Calculated properties

Crystal; Symmetry; Case; Functional; Result
Sr2Ag5Cd5; Cmmm; (101) surface; r2SCAN; surface energy 0.7 J/m2
TlMnCl3; Pnma; (010) surface; r2SCAN; surface energy 0.2 J/m2
rhombohedral AlGaSb2; R3m; -; HSE06; calculated band gap 1.1 eV
monoclinic Nb2Sn2O7; C2/m; -; r2SCAN; net moment 0.0 μB/atom